Formula & Symmetry & System & Theory & Remark & Result \\
\hline
orthorhombic TaNb5Mo6 intermetallic & #71 & (0 0 1)-oriented surface, 6.8 Å thick & HSE06 & - & calculated energy band gap 0.00 eV \\
MgPtGa3 & I4mm & (100) surface, 7.6 Å film & MACE-MPA-0 (machine-learned potential) & - & surface formation energy 0.72 J/m2 \\
Fe7Ni & P4/mmm & - & PBEsol & doubtful & D(E) averaged from about 0.4 eV below to about 0.4 eV above E_F 1.323 states/eV per atom; degree of spin polarisation around E_F 9.08 %; highest spin moment of any atom 1.779 μ_B \\
trigonal GeSi3C3Sn & #156 & - & HSEsol & - & D(E) averaged from about 0.4 eV below to about 0.4 eV above E_F 0.086 states/eV per atom \\
monoclinic tungsten aluminum oxide (WAlO4) & #12 & Pt-on-Al substitution (PtAl), 1 out of 8 & LDA & - & calculated widest band gap in the vicinity of the Fermi level 0.455 eV; calculated HOMO-LUMO energy gap ΔE_HL 0.000 eV \\
monoclinic mercury platinum chloride (HgPtCl6) & #12 & 2D slab, 2-layer & vdW-DF2 & - & calculated lowest direct band-gap energy E_dir 1.257 eV \\
monoclinic ZrSi2O6 & #15 & - & rigid-ion Morse (force field) & - & isotropic shear modulus μ (Hill approximation) 70.60 GPa; aggregate Young's modulus Y (VRH) 178.8 GPa; Voigt-Reuss-Hill Poisson ratio ν_VRH 0.266; isotropic aggregate V_P 7.891 km s⁻¹; transverse elastic wave velocity in the polycrystal 4.454 km s⁻¹; Debye temperature (elastic) 633.6 K \\
tetragonal magnesium cobalt boride (MgCoB) & #129 & neutral Co vacancy (VCo), 24-atom cell, chemical potentials of the pure elements & r2SCAN-L & doubtful: it includes the strain energy of another functional's geometry & ΔE_f 2.40 eV \\
rhombohedral gold indium antimonide (Au3In3Sb) & #148 & (0001)-oriented surface, 11.2 Å thick & HSEsol & doubtful & D(E) averaged from about 0.2 eV below to about 0.2 eV above E_F 0.329 states/eV per atom \\
tetragonal CdHg4Se2Te3(1 0 0) & #119 & 6.8 Å thick & HSEsol & - & calculated lowest direct band-gap energy E_dir 1.092 eV \\
Cd4Se3S & P-43m & - & LDA & doubtful: it includes the strain energy of another functional's geometry & energy of mixing ΔE_mix (reference states: CdS and CdSe, both in space group F-43m) 4.623 meV atom⁻¹ \\
Hf2VZn & P4/mmm & (110) surface, 11.6 Å film & r2SCAN & - & electron work function 4.32 eV \\